DFT results

We ran PBEsol ΔSCF on r²SCAN+rVV10 geometries on a C atom (in a molecule with no bond to the surface; bonded to 3 H and C; 3.5 Å above the adsorbate-free surface's top heavy atom; one of 2 alike) of intact adsorbed (3-aminopropyl)triethoxysilane on amorphous SiO$_2$ with 4.1 Si-CH$_3$ groups/nm² (adsorption density 0.69 nm⁻²) (remark: its lab check passed, but had no case like this; one small patch, and a learned potential made the glass) and found that its C 1s binding energy (referenced to the vacuum level of the adsorbate-free surface, calibrated to one measured line) is 290.10 eV.
When a C atom (bonded to 3 H and C) of intact adsorbed acetic acid on Ru(0001), with a quarter layer of O in hcp hollows (2×2) (coverage 0.99 per nm²) is calculated with r²SCAN ΔSCF on r²SCAN+rVV10 geometries (remark: the hole is probably overscreened in this small cell), the binding energy of the C 1s photoemission line (zero at the Fermi level, calibrated using one measured line) is 285.69 eV.